crystal & symmetry & case & method & result \\
\hline
ScZnSn & Pnma, No. 62 & (010) facet, 6.4 Å film & r²SCAN & nearest-neighbor distance averaged over all atoms 2.809 Å; extent of the slab's atomic coordinates along the surface normal 4.839 Å; shortest nearest-neighbor distance 2.689 Å \\
Sn$_5$BiSe$_6$ & C2/m, No. 12 & (010) facet, 12.4 Å film & r²SCAN & nearest-neighbor distance averaged over all atoms 2.799 Å; extent of the slab's atomic coordinates along the surface normal 10.61 Å; shortest nearest-neighbor distance 2.774 Å \\
Pt$_5$PdCu$_6$ & P2/m, No. 10 & (001) facet, 19.5 Å film & r²SCAN & nearest-neighbor distance averaged over all atoms 2.624 Å; extent of the slab's atomic coordinates along the surface normal 17.39 Å; shortest nearest-neighbor distance 2.606 Å \\
CeBr$_3$ & P6$_3$/m, No. 176 & (10$\bar{1}$0) facet, 13.8 Å film & PBEsol & nearest-neighbor distance averaged over all atoms 3.000 Å; extent of the slab's atomic coordinates along the surface normal 12.60 Å; shortest nearest-neighbor distance 2.952 Å \\
Sc$_3$Au$_2$CuZn$_3$ & P$\bar{6}$2m, No. 189 & (10$\bar{1}$0) facet, 6.1 Å film & r²SCAN & nearest-neighbor distance averaged over all atoms 2.602 Å; extent of the slab's atomic coordinates along the surface normal 4.423 Å; shortest nearest-neighbor distance 2.496 Å \\
MgRh4Ge6 & I-42m & (001) surface, 9.0 Å film & r²SCAN & nearest-neighbor distance averaged over all atoms 2.455 Å; extent of the slab's atomic coordinates along the surface normal 8.329 Å; shortest nearest-neighbor distance 2.381 Å \\
SrTl$_3$ & Pm$\bar{3}$m, No. 221 & (111) facet, 14.1 Å film & r²SCAN & nearest-neighbor distance averaged over all atoms 3.424 Å; extent of the slab's atomic coordinates along the surface normal 11.50 Å; shortest nearest-neighbor distance 3.330 Å \\
PtNi$_2$Cu$_5$ & I4/mmm, No. 139 & (100) facet, 9.0 Å film & PBEsol & nearest-neighbor distance averaged over all atoms 2.457 Å; extent of the slab's atomic coordinates along the surface normal 7.307 Å; shortest nearest-neighbor distance 2.378 Å \\
TaCu$_2$Al & P4/mmm, No. 123 & (110) facet, 10.1 Å film & r²SCAN & nearest-neighbor distance averaged over all atoms 2.542 Å; extent of the slab's atomic coordinates along the surface normal 8.424 Å; shortest nearest-neighbor distance 2.467 Å \\
NiAuSn2 & Pmmn & (001) surface, 9.0 Å film & r²SCAN & nearest-neighbor distance averaged over all atoms 2.618 Å; extent of the slab's atomic coordinates along the surface normal 6.506 Å; shortest nearest-neighbor distance 2.582 Å \\
InAl$_3$As$_4$ & P3m1, No. 156 & (11$\bar{2}$0) facet, 4.1 Å film & HSE06 & nearest-neighbor distance averaged over all atoms 2.420 Å; extent of the slab's atomic coordinates along the surface normal 2.823 Å; shortest nearest-neighbor distance 2.390 Å \\
KFeCl$_4$ & P2$_1$/c, No. 14 & (001) facet, 4.9 Å film & HSE06 & nearest-neighbor distance averaged over all atoms 2.383 Å; extent of the slab's atomic coordinates along the surface normal 3.862 Å; shortest nearest-neighbor distance 2.190 Å \\
CsLiZrF6 & P312 & (11-20) surface, 5.5 Å film & HSE06 & nearest-neighbor distance averaged over all atoms 2.012 Å; extent of the slab's atomic coordinates along the surface normal 6.759 Å; shortest nearest-neighbor distance 1.846 Å \\
CeTeCl & - & (001) thin film, about 8 Å thick, with O for the outermost Te & PBEsol & nearest-neighbor distance averaged over all atoms 2.960 Å; thickness t measured between outermost atomic centres 4.563 Å; first-neighbor distance from a substitutional site to the film's host atoms 3.148 Å \\
InGa$_4$As$_4$Sb & Cm, No. 8 & (010) facet, 8.2 Å film & HSE06 & nearest-neighbor distance averaged over all atoms 2.482 Å; extent of the slab's atomic coordinates along the surface normal 6.974 Å; shortest nearest-neighbor distance 2.423 Å \\
AuCu$_2$Zn & - & (100) thin film, about 8 Å thick, with Ag for the outermost Au & PBEsol & nearest-neighbor distance averaged over all atoms 2.575 Å; thickness t measured between outermost atomic centres 5.812 Å; first-neighbor distance from a substitutional site to the film's host atoms 2.659 Å \\